Simulation summary

α-cristobalite SiO2(101) with 4.9 single silanols per nm², C atom (in CH2In; bonded to 2 H and In) of the adsorbed product of the step O-InMe2* → O-In(CH2)* + CH4 (earlier: InMe3 binds at O-H and loses Me as CH4), coverage 0.61 per nm² / PBEsol ΔSCF on r2SCAN+rVV10 geometries (remark: its lab check passed, but had no case like this; the product may have lower forms) / C 1s BE (vs. E_vac of the adsorbate-free surface, one-point calibration to experiment) 288.62 eV